Computed values

When GaO (Immm) is calculated with PBEsol+D3, the calculated Eg is 1.74 eV.

When a Hg3Zn2Te5(100) slab (Imm2) (8.9 Å slab) is calculated with r2SCAN+D3(BJ), the calculated Eg is 1.31 eV.

When the (001) surface of Rb2ZrCl2I4 (C2/m) (19.2 Å film) is calculated with r2SCAN+rVV10, the calculated Eg is 2.27 eV.

When the (11-20) surface of Ni2Cu2Al3 (R3m) (4.0 Å film) is calculated with hybrid DFT (HSE06), the calculated Eg is 0.00 eV.

When a Sc3Cu2Al(101) slab (P4/mmm) (9.2 Å slab) is calculated with hybrid DFT (HSE06), the calculated Eg is 0.00 eV.

We ran DFT (PBEsol) on Pd6HfGe4 (P-6m2) and found that its calculated Eg is 0.00 eV.

We ran HISS on a (10-10) film of Y3Rh2Au3 (about 12 Å thick (on the ordered crystal's own axes), with Pd for the outermost Rh) and found that its calculated Eg is 0.00 eV.

We ran LDA (VWN) on a Hf2TaC2N(11-20) slab (P3m1) (9.6 Å slab) and found that its calculated Eg is 0.00 eV.

When Nb2VC2 (C2/m) is calculated with HISS, the calculated Eg is 0.00 eV.

When a Ni3Si(100) slab (I4/mmm) (8.7 Å slab) is calculated with hybrid DFT (HSE06), the calculated Eg is 0.00 eV. As measured, bulk Ni3Si (Pm-3m) has a band gap of 0 eV (metallic, no gap).

We ran HISS on Mg4NiRhCo2Sb4 (I222) and found that its calculated Eg is 0.00 eV.

We ran HSE03 on a MgCuAs(11-20) slab (P3m1) (6.2 Å slab) and found that its calculated Eg is 0.53 eV.

We ran DFT (PBEsol) on RuIrO4 (I41md) and found that its calculated Eg is 0.00 eV.

When the (001) surface of SrZn (Pnma) (6.2 Å film) is calculated with r2SCAN-L, the calculated Eg is 0.00 eV.

When a Co4PdAl5(110) slab (P4/mmm) (7.9 Å slab) is calculated with hybrid DFT (HSE06), the calculated Eg is 0.00 eV.

When a TlBr(11-20) slab (P63/mmc) (11.2 Å slab) is calculated with sX-LDA, the calculated Eg is 2.58 eV. In experiments on bulk TlBr (cubic, Pm-3m), the band gap is 2.64 eV (4.2 K).

We ran HSE06+D3(BJ) on a sheet of PbMn2Br6 (C2/m) (thickness of 2 layers) and found that its calculated Eg is 3.93 eV.

We ran hybrid DFT (HSE06) on CsY2TlSe4 (P-6m2) and found that its calculated Eg is 2.34 eV.

When KNaLi4Ag2I8 (Cm) is calculated with DFT (PBEsol), the calculated Eg is 2.82 eV.

We ran hybrid DFT (HSE06) on CaZrO3 (R-3) and found that its calculated Eg is 6.56 eV.

When CaMnRhP2 (I-4m2) is calculated with DFT (r2SCAN), the calculated Eg is 0.00 eV.

When NaCd2InS4 (I-42m) is calculated with hybrid DFT (HSE06), the calculated Eg is 2.52 eV.

When Tl2CS3 (C2/c) is calculated with revPBE0, the calculated Eg is 3.30 eV.

When Y3CuAl3Si2 (P-62m) is calculated with HISS, the calculated Eg is 0.00 eV.